Calculated properties

Compound  Space group  Theory  Formation energy [eV/atom]
Cr-Rh compound Cr2Rh  Fd-3m  GGA-PBEsol  -0.03